DFT results

When an isolated sheet of ordered W0.5Mo0.5TeSe is calculated with PBEsol, the E_mix (reference: WMoSe4 and WMoTe4 sheets of the same type) is 8.820 meV per atom.